Calculations on Mg solute atom in the [001]-tilt Σ5 (310) symmetric grain boundary of bcc W (preferred segregation site, areal solute density 1/0.79 nm⁻²) with r2SCAN yield a distance between the magnesium solute and its closest tungsten neighbor of 2.61 Å, a net Bader charge of the Mg solute of 1.56 e and a Voronoi cell volume of the Mg solute of 17.5 Å³.